Calculated properties

AM05 gives AgCd₂AlSe₄ [No. 8] a cell volume per atom of 26 Å³ per atom.
PET-OMat-S (machine-learned potential) gives In₂Al₆As₇P [No. 156] a c44 of 30.87 GPa, an isotropic Poisson ratio (VRH) of 0.261, a calculated Vickers hardness (empirical relation) of 5.463 GPa, an isotropic aggregate V_P of 5.293 km s⁻¹, a transverse elastic wave velocity in the polycrystal of 3.009 km s⁻¹ and an elastic Debye temperature θ_D of 342.4 K.